Computed values

## rhombohedral Zn5Ge in R32, +2.25% biaxial strain in the (0001) plane
PET-OMat-S (machine-learned potential) results
remark: doubtful: it relaxed to a cell whose proportions differ from the given one's by over 8%
strain energy Es: 1.714 meV per atom
mean biaxial stress (tension positive): 0.743 GPa

## tetragonal ordered W0.5Mo0.5O3 in P4cc, -1.5% uniaxial strain along [001]
SevenNet-0 (machine-learned potential) results
strain energy Es: 1.664 meV per atom
uniaxial normal stress (compression negative): -2.640 GPa

## VOBr, sheet, +4% biaxial strain in its plane
PET-OMat-S (machine-learned potential) results
strain energy Es: 28.50 meV per atom
mean normal membrane stress (tension positive): 4.960 N/m

## monoclinic ordered Ge0.625Si0.375 in Cm, +3% biaxial strain in the (001) plane
PET-MAD-S 1.6 (machine-learned potential) results
strain energy Es: 17.55 meV per atom
mean biaxial stress (tension positive): 4.104 GPa

## Pb5S4Se in R-3m, +0.8% uniaxial strain along [1-100]
MACE-MPA-0 (machine-learned potential) results
strain energy Es: 0.275 meV per atom
uniaxial normal stress (compression negative): 0.397 GPa

## orthorhombic InGaAlP3 in Imm2, -2% biaxial strain in the (001) plane
GGA-PBE results
strain energy Es: 6.709 meV per atom
mean biaxial stress (tension positive): -2.404 GPa

## monoclinic Ru4Cu3Al3 in C2/m, -1.5% biaxial strain in the (001) plane
PET-OMAD-S (machine-learned potential) results
strain energy Es: 2.473 meV per atom
mean biaxial stress (tension positive): -2.046 GPa

## orthorhombic ordered CsSn0.5Ge0.5Br1.5Cl1.5 in Pmmm, +1.5% biaxial strain in the (001) plane
PET-OMAD-S+D3(BJ) (machine-learned potential) results
strain energy Es: 2.897 meV per atom
mean biaxial stress (tension positive): 0.930 GPa

## HfGeO4 in I41/a, +2.25% uniaxial strain along [110]
GGA-PBE results
strain energy Es: 4.321 meV per atom
uniaxial normal stress (compression negative): 5.741 GPa

## hexagonal InN, -0.5% uniaxial strain along [0001]
GFN1-xTB (tight binding) results
strain energy Es: 0.136 meV per atom
uniaxial normal stress (compression negative): -0.510 GPa

## tetragonal ordered In0.5Al0.5P in P-4m2, -0.5% biaxial strain in the (001) plane
GFN1-xTB (tight binding) results
strain energy Es: 0.324 meV per atom
mean biaxial stress (tension positive): -0.437 GPa

## rhombohedral ordered Ga0.5Al0.5Sb in R3m, +1.5% biaxial strain in the (0001) plane, other dimensions held
PBE+D3 results
strain energy Es: 5.051 meV per atom
mean biaxial stress (tension positive): 1.753 GPa

## Ga2ScInO6 in R3, -1% biaxial strain in the (0001) plane
GGA-PBEsol results
strain energy Es: 2.617 meV per atom
mean biaxial stress (tension positive): -3.938 GPa

## monoclinic YInAlN3 in P2_1, +2.4% shear strain between [100] and [010]
GGA-PBEsol results
strain energy Es: 1.712 meV per atom
shear stress: 1.616 GPa

## InGaAlAs3 in P3m1, +1.8% shear strain between [0001] and [11-20]
SevenNet-0 (machine-learned potential) results
strain energy Es: 0.468 meV per atom
shear stress: 0.332 GPa

## trigonal Cd6Te5Se in P31m, +2.4% biaxial strain in the (0001) plane
SevenNet-l3i5 (machine-learned potential) results
strain energy Es: 7.646 meV per atom
mean biaxial stress (tension positive): 1.405 GPa